Al3PAs2 in No. 119
functional: DFT-LDA
transverse wave speed cT in a polycrystalline solid: 3.589 km s⁻¹
Debye characteristic temperature from elastic data: 427.2 K

sinoite (Si2N2O)
functional: mBJ
computed band gap Eg: 6.8 eV

HfZrSiN3 in No. 107
functional: PET-OMAD-S (machine-learned potential)
remark: without LO-TO splitting
top zone-centre optical mode: 665 cm-1

antifluorite Rb2Se in Fm-3m, at 2 GPa
functional: GGA-PBEsol
remark: doubtful
harmonic mean of the directional hole effective masses: 2.042 m₀

ScNi2Sn in No. 225, lattice fixed to that of ScPd2Sn
functional: r²SCAN
electronic density of states near the Fermi level (within about 0.2 eV): 0.689 states/eV per atom
average Fermi velocity: 3.792 10⁵ m/s
highest spin magnetic moment among all atomic sites: 0.000 μB

ZnCu2Ge in No. 225
functional: DFT-LDA
enthalpy of formation: 0.1 eV/atom

ordered NaI0.25Br0.75 in No. 221
functional: TPSS
effective mass of electrons: 0.32 m₀

cubic AlSb, (110) in-plane biaxial strain of -1.5%
functional: PBE+D3
computed band gap Eg: 1.0 eV
observed: unstrained AlSb (F-43m): band gap 1.6 eV (300 K)

TiTaGe2 in No. 123
functional: GGA-PBEsol
frequency of the lowest Γ-point optical mode (negative values denote imaginary frequencies): 52.94 cm-1

MgCdSe2 in P3m1
functional: GGA-PBEsol
C13: 36.19 GPa
C33: 75.63 GPa
C44: 12.72 GPa
Hill-averaged Poisson ratio: 0.367
speed of sound (longitudinal, polycrystalline): 3.918 km s⁻¹
transverse wave speed cT in a polycrystalline solid: 1.794 km s⁻¹

fcc Pd
functional: r²SCAN
electron-phonon coupling strength λ: 0.391
300 K electron mean free path: 7.831 nm

Cd3HgS4 in P-43m
functional: PET-OMAD-S (machine-learned potential)
transverse wave speed cT in a polycrystalline solid: 1.714 km s⁻¹
Debye characteristic temperature from elastic data: 197.2 K

zinc-blende InP in No. 216, uniaxial [001] strain of -2.25%, laterally clamped
functional: GLLB-SC
harmonic mean of the directional hole effective masses: 0.186 m₀
observed: unstrained InP (zincblende, F-43m): hole mass 0.6 m_e

AuAg2In in P3m1
functional: GGA-PBEsol
average volume per atom: 18 Å³/atom

TaSiC2 in R-3m
functional: GGA-PBEsol
C13: 128.5 GPa
C33: 579.8 GPa
C44: 137.8 GPa
ħω_p (directional average): 5.841 eV
basal-plane Drude plasma energy ħω_p: 5.540 eV
ħω_p,c: 6.400 eV

Zn3STe2 in No. 119
functional: PBEsol+D3
harmonic mean of the directional hole effective masses: 0.240 m₀
G_Hill: 24.09 GPa
E_VRH: 65.11 GPa
C11: 109.3 GPa
C12: 44.04 GPa